Computed values

Ca2SrF6(100) (I4/mmm), 7.8 Å film by DFT (PBEsol) => surface energy 0.59 J/m²
Ca3Ag3SbP2 (P-62m) by PET-MAD-S 1.6 (machine-learned potential) => formation energy -0.83 eV per atom
NbTaC (P3m1), neutral O_i center, 27-atom cell, from the pure elements by SCAN (remark: doubtful: it includes the strain energy of another functional's geometry) => formation energy -2.60 eV
PbHfS3 (Pnma), (010) surface, 7.6 Å film by DFT (PBE) => ionization energy 6.26 eV
TaSiC2 (P3m1), neutral C-on-Si antisite, 36-atom cell by vdW-DF-cx => density of states within about 0.4 eV of the Fermi level 0.357 states/eV per atom
GaIn3Se4 (P3m1), neutral V_Ga center, 32-atom cell, from the pure elements by revPBE+D3(BJ) (remark: doubtful: it includes the strain energy of another functional's geometry) => formation energy 2.23 eV
Ni2GeSi(010) (Pmc21), 16.9 Å film by DFT (PBE) => work function 4.12 eV
SnHfSe2Te2 (Pm), nanosheet, 1 layer by PBE+D3(BJ) (remark: doubtful) => work function 5.23 eV
Si6Ge5Sn (P3m1), neutral Sn_i center, 36-atom cell, from the pure elements by DFT (PBE) => formation energy 2.78 eV
ZrHfO4(010) (Pc), 10.1 Å film by PET-OMat-S (machine-learned potential) => surface energy 1.66 J/m²
MoTiC(100) (I-4m2), 6.3 Å film by DFT (r2SCAN) => mean distance to the nearest neighbour 2.031 Å, distance between the film's outermost nuclei 4.543 Å, shortest distance between two atoms 1.957 Å
LiMg (R-3m) by DFT (PBEsol) => volume 19.8 Å³ per atom
LuNaO2 (I41/amd) by DFT (PBE) => lattice constant a 4.532 Å, lattice constant c 10.05 Å, density 7.399 g/cm³, mean distance to the nearest neighbour 2.237 Å, shortest distance between two atoms 2.222 Å
CaCl2 (Fm-3m), (311) surface, 10.0 Å film by HSE06@PBE => calculated smallest direct gap 6.646 eV; vs experiment: bulk CaCl2 (Pnnm): band gap 10.5 eV (single crystal, XPS and quantum yield)
WRb3CsSeO6 (P3) by DFT (LDA) => energy of mixing from Cs4WSeO6 and Rb4WSeO6 in the P3 structure 7.570 meV/atom
BiSbSeTe2 (R3m), nanosheet, 2 layers by PBE+D3(BJ) (remark: doubtful) => electron affinity 4.56 eV